Simulation summary

formula & symmetry & case & theory & remark & result & experimental value \\
\hline
BiF4Na & R-3m & Zn_Bi defect, site fraction 1/4 & PET-OMat-S+D3(BJ) (machine-learned potential) & - & substitution energy E_sub 2.4 eV & - \\
α-F2Pb (0 0 1) surface & Pnma & 15.7-Å-thick slab & HSE06@PBE & - & calculated electronic band gap 5.6 eV & bulk F2Pb (CaF2 type, Fm-3m): band gap 5.0 eV (approximate) \\
rock-salt SnSe & Fm-3m & - & HSE & doubtful: the k-points may have missed a band edge, or a crossing of bands & calculated electronic band gap 0.2 eV & SnSe (orthorhombic, Pnma): band gap 0.9 eV \\
NbSi4W & C2/m & Ga_Si defect (next to 2 Nb, 5 Si and 3 W), x_Ga = 12.5% & GGA-PBE & - & unit cell dimension a 8.775 Å; cell parameter along the b axis 3.261 Å; lattice parameter c 6.539 Å; mean dopant–neighbour distance over the 10 closest atoms 2.696 Å; relative change in volume per atom 1.787 % & - \\
ordered InTe0.5Se0.5 & P3m1 & ultrathin sheet, 3-layer & SCAN & doubtful & IP 5.6 eV & - \\
LiCuPO4 & P-1 & - & HSE03 & - & calculated energy gap between occupied and unoccupied states 2.678 eV; largest local magnetic moment (spin contribution) 0.775 Bohr magnetons & - \\
La2YSe3 & Immm & - & GGA-PBEsol & - & E_form -2.0 eV/atom & - \\
LiNO3 & R-3c & - & rSCAN & doubtful: it includes the strain energy of another functional's geometry & E_form -1.0 eV/atom & formation enthalpy -482 kJ/mol (298 K) \\